LAK on r2SCAN geometries run on amorphous In-Ga-Zn-O (In:Ga:Zn = 1:1:4), O atom (bonded to 1 In, 1 Ga and 2 Zn; 3.23 Å from the defect) at an O vacancy holding one H (charge +1; as H on metal; the missing O was bonded to 1 In and 3 Zn; nearest metals Zn at 1.9 Å, Zn at 1.9 Å, Zn at 1.9 Å, In at 2.4 Å and Zn at 3.4 Å) (remark: such values missed their lab check; a learned potential made the glass) finished: C_Q (e²qQ/h) of ¹⁷O = 4.01 MHz
r2SCAN-D4//ωB97X-D3(BJ) run on electron-induced dipolar dissociation of gaseous ZrFCl2 into Cl⁻ and ZrFCl⁺ (remark: not checked against measurements) finished: thermodynamic threshold (T = 0 K) = 8.98 eV
r2SCAN+rVV10 with PBEsol's Born charges and ε∞ run on coherent, periodic (111) multilayer of perovskite-phase SrTiO3 and CaZrO3, 2 and 2 cation planes in turn, stress-free, space group R3, pseudocubic axes a ≤ b ≤ c, single domain at 0 K and fixed strain (remark: this method missed its lab check; the cell is polar, so this may be a frozen ferroelectric's response; omits the quantum motion that keeps real SrTiO3 non-polar) finished: average static permittivity ⟨ε_s⟩ = 39.0, static ε_r normal to the layers = 37.4, a-axis static dielectric constant = 38.9, static relative permittivity along the b axis = 38.9, static dielectric constant along c = 39.1
transition-state theory on CCSD(T)//PBE0-D3(BJ) run on gas-phase reaction ReF6 + H2O → ReF5(OH) + HF (remark: not checked against measurements; spin-orbit coupling is treated only roughly; the barrier from the reactants' complex may be much higher) finished: log10 of the pseudo-first-order rate constant in s⁻¹ at 100 Pa of co-reactant and 200 °C = -5.3, log10 of the pseudo-first-order rate constant in s⁻¹ at 100 Pa of co-reactant and 300 °C = -4.0, log10 of the pseudo-first-order rate constant in s⁻¹ at 100 Pa of co-reactant and 400 °C = -3.0
r²SCAN run on a-Ga-Zn-O (cation ratio Ga:Zn = 1:5), Ga atom (bonded to 4 O; 3.18 Å from the defect) at an O vacancy holding two H (charge +2; as one H on metal and a hydroxyl; the missing O was bonded to 4 Zn; nearest metals Zn at 2.1 Å, Zn at 2.2 Å, Zn at 2.3 Å, Zn at 2.8 Å and Zn at 3.7 Å) (remark: not checked against measurements; a learned potential made the glass; without the cell's charged background, about 0.2 eV higher per unit of positive charge; with the core hole its sign may differ) finished: ΔE_B(Ga 1s, initial state) with respect to the pristine-film Ga average = 0.21 eV, initial-state Ga 1s core-level shift (CLS) from the same atom's binding energy in the pristine structure = 0.22 eV
BEEF-vdW on rescaled rev-vdW-DF2 geometries run on single germanium solute atom on a substitutional site 1.8 Å below the (100) surface of iridium (remark: the same calculation in rev-vdW-DF2 missed its lab check on pure metals; the real surface reconstructs, unlike this one; metastable, as the impurity lies over 1 eV lower away from the site) finished: substitutional formation energy E_form (Ge supplied by solid germanium, Ir removed to solid iridium) = 0.38 eV, E_segr from a like site at 3.8 Å depth to this site (negative if exothermic) = -0.14 eV
LAK on r2SCAN geometries run on amorphous In-Ga-Zn-O (In:Ga:Zn = 2:2:1), O atom (bonded to 1 In and 2 Ga at 1.83 to 2.29 Å), quenched structure 8, no defects (remark: such values missed their lab check; a learned potential made the glass) finished: C_Q (e²qQ/h) of ¹⁷O = 5.02 MHz
r²SCAN run on bcc Mo(211) with one adsorbed Mo atom per cell, cell cross-section parallel to the surface: 146 Å² finished: average Mo(ads)–Mo(substrate) bond distance = 2.77 Å
r2SCAN+rVV10//rev-vdW-DF2 run on the reaction CH3C* → CH3* + C* on Al-terminated θ-CuAl2(001) (remark: the same calculation in rev-vdW-DF2 missed its lab check) finished: activation energy from the adsorbed reactant = 2.06 eV
B2GP-PLYP-D3(BJ)//ωB97X-D3(BJ) run on the gas-phase ion-pair formation e⁻ + dmp → CH2NMe2⁻ + C2H4⁺ + e⁻, parent molecule: 3-dimethylaminopropyl radical (remark: not checked against measurements) finished: thermodynamic threshold (T = 0 K) = 11.22 eV
r2SCAN with a full core hole run on amorphous In-Ga-Zn-O (In:Ga:Zn = 5:1:3), O atom (of a hydroxyl; neighbours Zn at 2.03 Å (which has 4 O), In at 2.36 Å (6 O), In at 2.39 Å (6 O); H at 0.969 Å; 0.97 Å from the defect) at interstitial H (charge +1; as a hydroxyl; nearest metals Zn at 2.4 Å, In at 2.7 Å, Ga at 2.8 Å, In at 2.8 Å and Zn at 3.0 Å), 1 eV broadening, energies calibrated against the measured ZnO peak (remark: not checked against measurements; a learned potential made the glass) finished: O K-edge absorption cross section at the 1st of 2 peaks = 1.27 Mb, O K-edge XAS peak cross-section (peak 2 of 2) = 0.84 Mb
vdW-DF2 run on TiBr4 adsorbed on bare CoSi2(111), ending in a Si-Co-Si trilayer, coverage 0.91 per nm², reacted: split into TiBr3 (on Co and Si) and Br (on Co and Si), 1 Br-Ti bond opened (remark: not checked against measurements; other products may be lower) finished: reactive adsorption energy relative to the gas-phase molecule (negative = exothermic) = -0.12 eV
rev-vdW-DF2 run on the reaction CH3NH* → CH3* + NH* on Al/Ir-terminated IrAl(110) (remark: not checked against measurements) finished: reaction energy at infinite separation of the adsorbed species = -0.08 eV
HSE06-D3//r2SCAN+rVV10 run on In(NMe2)3 adsorbed on hydroxylated β-Ga2O3(010), with 5.8 terminal OH and 5.8 bridging OH per nm², molecular adsorption, coverage 0.73 nm⁻² (remark: not checked against measurements; counts from the monomer, though the vapour can be largely dimers; at best metastable, as a reacted form is lower in r2SCAN+rVV10; a bond of the surface opens) finished: adsorption energy E_ads (negative = exothermic) = -2.45 eV
r2SCAN+rVV10 run on a shorted capacitor of wurtzite Al0.67Sc0.33N (0001) between NbO2-ended SrNbO3(001) electrodes, 8 cation planes thick, ordered alloy with zigzag chains of the rarer cation, cubic perovskite SrNbO3 strained to fit the film, abrupt single-domain model, polarity named as it started, planes counted from the interface that the polarization points away from (remark: not checked against measurements; the film didn't stay uniform, so its phase and any polarization are only the starting ones) finished: out-of-plane component of the cation–anion relative polar displacement for cation layer 7 = 0.42 Å, out-of-plane component of the cation–anion relative polar displacement for cation layer 8 = 0.40 Å
transition-state theory on rev-vdW-DF2//r2SCAN+rVV10 run on Cu(111) with 1.1 F per nm² on its terrace, etch step *Cu + *F → CuF(g) (the Cu is an adatom, and takes F from the terrace), 0.88 nm² cell (remark: not checked against measurements; the products lie above the transition state) finished: log10 k for crossing the barrier at 25 °C (k in s⁻¹) = 10.7, log10 k for crossing the barrier at 250 °C (k in s⁻¹) = 11.6, log10 k for crossing the barrier at 600 °C (k in s⁻¹) = 12.1
r2SCAN+rVV10 run on layered hexagonal (held flat) GaN with B on 12.5% of the cation sites, stress-free, one quasi-random Ga42B6N48 cell finished: Q_Bader(Ga), mean = 1.69 e, Q_Bader(B), mean = 2.26 e, Q_Bader(N), mean = -1.76 e
DD-r2SCAN run on 4H-SiC [P6_3mc, hexagonal], point defect Si(i), total magnetic moment 1 μB for q = -1 and 0 μB for q = -2 (remark: one charge is never the lowest (negative U); the carrier changes its orbital on the way; such barriers missed their lab check, and real ones can be far lower) finished: classical electron capture barrier at charge -1 from the configuration coordinate diagram = 0.00 eV, Marcus barrier for electron capture in charge state -1 = 0.00 eV
RPBE run on hcp Co [P63/mmc], Ag migration by the vacancy mechanism, path: the lowest for long-range travel within one plane, on Co's site, paired with a vacancy of Co (remark: a rival form or path lies close; this method missed its lab check) finished: lowest principal component of the activation elastic dipole tensor, transition state minus the orientation average of the ground state (positive if the crystal expands) = -1.7 eV, intermediate principal value of the saddle-point elastic dipole tensor relative to the orientation-averaged ground state (positive = expansive) = 3.2 eV, ΔP_max, largest principal elastic dipole of the transition state after subtracting the orientation-averaged ground-state dipole (positive for dilatation of the crystal) = 5.6 eV
ωB97M-V/SMD//B3LYP-D4 run on the first transition state in the aqueous cleavage of the Si-Si bond of Si(SiH3)(OH)F-SiH3 (a cluster model of silicon) by OH⁻, 3 further explicit waters, etchant at 1 mol/L, associative path; at this point: Si-O forms and 2 H transfers finished: Si(central)–Si(leaving) Wiberg index = 0.92, q_IAO(central Si) = 1.14 e, intrinsic atomic orbital (IAO) charge of the departing silicon = 0.31 e, Si-O WBO (bond being formed) = 0.11
one-shot HSE06 on r2SCAN+rVV10 orbitals and geometries run on freestanding (110)-oriented monoclinic ZrO2 (P21/c) thin film with a thickness of 8 cation layers, p(2×1) cell, clean slab (remark: not checked against measurements) finished: specific surface energy (mean of both faces) = 1.37 J m-2, energy with respect to the bulk monoclinic (P21/c) phase = 412.4 meV per cation
transition-state theory on rev-vdW-DF2//r2SCAN+rVV10 run on bare W(110), reaction MoCl5 → MoCl5* (between the inhibitors) at a full inhibitor layer of C6H6 (bound by C6H6 → C6H5* + ½ H2; 2.7 per nm²), 1.48 nm² cell, gas at 10 Pa (remark: not checked against measurements; each molecule is taken to wait as the bound ion; from a constrained structure, not a true saddle; the adsorbed precursor is ionized, so this holds only at about one per cell; the inhibitors move aside, over an unknown barrier; the top may be a constrained point on the way into the layer; with estimated vibrations) finished: lg(k/s⁻¹) for the reaction starting from the adsorbed state, 400 °C = 2.5
a collision-limit estimate on PBE0-D3(BJ) with Lindemann falloff run on the gas-phase reaction cyclo[C(CH2CH3)(SiH3)CHCHCHCH] → cyclo[C(SiH3)CHCHCHCH] + C2H5 (remark: not checked against measurements) finished: upper bound on the rate constant as log10(k/s⁻¹), 300 °C, 100 Pa N2 = -5.1
HSE06 run on interstitial fluorine in amorphous InGaZnO4 quenched at 270 K/ps, site of a twofold-coordinated fluoride anion at charge -1, F–Ga and F–In distances of 2.02 and 2.32 Å respectively, Fermi energy at the conduction band edge, with respect to ½F2 (remark: a learned potential made the glass; not checked against measurements; one site in one model) finished: defect formation energy E^f[X^q] for q = -1 = -3.00 eV